Computed values

## B$_3$Cd$_4$GdO$_{10}$ (Cm)
PBE results
formation energy: -2.00 eV per atom

## germanium monotelluride (P6$_3$/mmc)
r2SCAN+D4 results
ρ: 6.18 g/cc
total density of states (TDOS) at E$_F$: 0.13 per eV per atom
experiment: GeTe (R3m): density 6.14 g/cm³

## MnSb$_2$Ti (P$\bar{3}$m1)
PBE results
formation energy: -0.23 eV per atom

## AlCu$_5$ (P$\bar{6}$2m)
r²SCAN results
V/N: 11.8 Å³ per atom

## copper nitrate (P2$_1$/c)
PBEsol results
W (frontier d band): 1.16 eV
t$_{max}$ (frontier d bands): 0.135 eV
dimensionality of the network of ions linked by large transfer integrals: 2
on-site energy spread within the frontier d manifold: 0.00 eV

## GaPdPtSc (F$\bar{4}$3m)
PBE results
ρ: 10.55 g/cc
energy relative to competing phases: 8 meV per atom
cohesive energy per atom: 4.93 eV per atom
total density of states (TDOS) at E$_F$: 0.49 per eV per atom

## SnSbSe3 (R3m)
r2SCAN+rVV10 results
magnetic moment per atom: 0.00 μB per atom

## tungsten oxytrichloride (C2/m)
PBE results
magnetic moment per atom: 0.00 μB per atom